Simulation summary

In2PaTaO8 in Cmmm | r2SCAN + SOC | valence spin splitting: 0.00 meV | valence spin splitting coefficient α: 0.00 eV Å | conduction spin splitting: 0.00 meV | conduction spin splitting coefficient α: 0.00 eV Å
C₁₄H₁₂Br₂O₂ in C2/c, no. 15 | r2SCAN + SOC | valence spin splitting: 0.00 meV | valence spin splitting coefficient α: 0.00 eV Å | conduction spin splitting: 0.00 meV | conduction spin splitting coefficient α: 0.00 eV Å
CePa₂O₇ in R-3m, no. 166 | r2SCAN + SOC | valence spin splitting: 0.00 meV | valence spin splitting coefficient α: 0.00 eV Å | conduction spin splitting: 0.00 meV | conduction spin splitting coefficient α: 0.00 eV Å
Tl₂SnTeO₆ in P-31c, no. 163 | r2SCAN + SOC | valence spin splitting: 0.00 meV | valence spin splitting coefficient α: 0.00 eV Å | conduction spin splitting: 0.00 meV | conduction spin splitting coefficient α: 0.00 eV Å
NaCd(BF4)F2 in C2 | r2SCAN + SOC | valence spin splitting: 5 meV | valence spin splitting coefficient α: 0.07 eV Å | conduction spin splitting: 0.00 meV
Rb₂PdS₂ in Immm, no. 71 | r2SCAN + SOC | valence spin splitting: 0.00 meV | valence spin splitting coefficient α: 0.00 eV Å | conduction spin splitting: 0.00 meV | conduction spin splitting coefficient α: 0.00 eV Å
ZrPN₃ in C2/c, no. 15 | r2SCAN + SOC | valence spin splitting: 0.00 meV | valence spin splitting coefficient α: 0.00 eV Å | conduction spin splitting: 0.00 meV | conduction spin splitting coefficient α: 0.00 eV Å
C8H3BrO4Zn in P21/c | r2SCAN + SOC | valence spin splitting: 0.00 meV | valence spin splitting coefficient α: 0.00 eV Å | conduction spin splitting: 0.00 meV | conduction spin splitting coefficient α: 0.00 eV Å
Cs₃LuSb₂O₆ in P-3m1, no. 164 | r2SCAN + SOC | valence spin splitting: 0.00 meV | valence spin splitting coefficient α: 0.00 eV Å | conduction spin splitting: 0.00 meV | conduction spin splitting coefficient α: 0.00 eV Å
C₃₂H₃₂N₂O₃ in C2, no. 5 | r2SCAN + SOC | valence spin splitting: 0.00 meV | conduction spin splitting: 0.00 meV
C₁₁H₉Cl₂N₃O₄ in P-1, no. 2 | r2SCAN + SOC | valence spin splitting: 0.00 meV | valence spin splitting coefficient α: 0.00 eV Å | conduction spin splitting: 0.00 meV | conduction spin splitting coefficient α: 0.00 eV Å
P₄N₄Br₈ in P4₂/n, no. 86 | r2SCAN + SOC | valence spin splitting: 0.00 meV | valence spin splitting coefficient α: 0.00 eV Å | conduction spin splitting: 0.00 meV | conduction spin splitting coefficient α: 0.00 eV Å
ordered SnI₁.₇₅Br₀.₂₅ in P3m1, no. 156 | r2SCAN + SOC | valence spin splitting: 0.00 meV | conduction spin splitting: 30 meV | conduction spin splitting coefficient α: 0.52 eV Å
IF₇ in Aea2, no. 41 | r2SCAN + SOC | valence spin splitting: 1 meV | conduction spin splitting: 0.00 meV
CuScS₂ in C2/m, no. 12 | r2SCAN + SOC | valence spin splitting: 0.00 meV | valence spin splitting coefficient α: 0.00 eV Å | conduction spin splitting: 0.00 meV | conduction spin splitting coefficient α: 0.00 eV Å
NaMoO₂(PO₄) in P2₁/c, no. 14 | r2SCAN + SOC | valence spin splitting: 0.00 meV | valence spin splitting coefficient α: 0.00 eV Å | conduction spin splitting: 0.00 meV | conduction spin splitting coefficient α: 0.00 eV Å
BaSr₂(BO₃)₂ in C2/m, no. 12 | r2SCAN + SOC | valence spin splitting: 0.00 meV | valence spin splitting coefficient α: 0.00 eV Å | conduction spin splitting: 0.00 meV | conduction spin splitting coefficient α: 0.00 eV Å
CdHf(PO₄)₂ in C2/m, no. 12 | r2SCAN + SOC | valence spin splitting: 0.00 meV | valence spin splitting coefficient α: 0.00 eV Å | conduction spin splitting: 0.00 meV | conduction spin splitting coefficient α: 0.00 eV Å
Li₃LuI₆ in C2, no. 5 | r2SCAN + SOC | valence spin splitting: 0.00 meV | conduction spin splitting: 3 meV | conduction spin splitting coefficient α: 0.07 eV Å
Ag2HfBr6 in R-3 | r2SCAN + SOC | valence spin splitting: 0.00 meV | valence spin splitting coefficient α: 0.00 eV Å | conduction spin splitting: 0.00 meV | conduction spin splitting coefficient α: 0.00 eV Å
KBr2F11 in I4/mcm | r2SCAN + SOC | valence spin splitting: 0.00 meV | valence spin splitting coefficient α: 0.00 eV Å | conduction spin splitting: 0.00 meV | conduction spin splitting coefficient α: 0.00 eV Å
LaMo2SbO9 in C2/c | r2SCAN + SOC | valence spin splitting: 0.00 meV | valence spin splitting coefficient α: 0.00 eV Å | conduction spin splitting: 0.00 meV | conduction spin splitting coefficient α: 0.00 eV Å
K3Pb2TaS6 in C2/m | r2SCAN + SOC | valence spin splitting: 0.00 meV | valence spin splitting coefficient α: 0.00 eV Å | conduction spin splitting: 0.00 meV | conduction spin splitting coefficient α: 0.00 eV Å
ordered Mg₀.₅Cd₀.₅S in P4/mmm, no. 123 | r2SCAN + SOC | valence spin splitting: 0.00 meV | valence spin splitting coefficient α: 0.00 eV Å | conduction spin splitting: 0.00 meV | conduction spin splitting coefficient α: 0.00 eV Å
Sr₂CaSbN in P4/mmm, no. 123 | r2SCAN + SOC | valence spin splitting: 0.00 meV | valence spin splitting coefficient α: 0.00 eV Å | conduction spin splitting: 0.00 meV | conduction spin splitting coefficient α: 0.00 eV Å
In2O3 in Pbca | r2SCAN + SOC | valence spin splitting: 0.00 meV | valence spin splitting coefficient α: 0.00 eV Å | conduction spin splitting: 0.00 meV | conduction spin splitting coefficient α: 0.00 eV Å
spinel CdAl₂Se₄ | r2SCAN + SOC | valence spin splitting: 0.00 meV | valence spin splitting coefficient α: 0.00 eV Å | conduction spin splitting: 0.00 meV | conduction spin splitting coefficient α: 0.00 eV Å
ordered SrTe₀.₅S₀.₅ in R-3m, no. 166 | r2SCAN + SOC | valence spin splitting: 0.00 meV | valence spin splitting coefficient α: 0.00 eV Å | conduction spin splitting: 0.00 meV | conduction spin splitting coefficient α: 0.00 eV Å
CsLiMgPo₂ in I-4m2, no. 119 | r2SCAN + SOC | valence spin splitting: 15 meV | valence spin splitting coefficient α: 0.23 eV Å | conduction spin splitting: 2 meV | conduction spin splitting coefficient α: 0.21 eV Å
MgHgPtO₄ in Imma, no. 74 | r2SCAN + SOC | valence spin splitting: 0.00 meV | valence spin splitting coefficient α: 0.00 eV Å | conduction spin splitting: 0.00 meV | conduction spin splitting coefficient α: 0.00 eV Å
Rb₃Sr₂PaS₆ in C2/m, no. 12 | r2SCAN + SOC | valence spin splitting: 0.00 meV | valence spin splitting coefficient α: 0.00 eV Å | conduction spin splitting: 0.00 meV | conduction spin splitting coefficient α: 0.00 eV Å
CsSrScBr₆ in P-31c, no. 163 | r2SCAN + SOC | valence spin splitting: 0.00 meV | valence spin splitting coefficient α: 0.00 eV Å | conduction spin splitting: 0.00 meV | conduction spin splitting coefficient α: 0.00 eV Å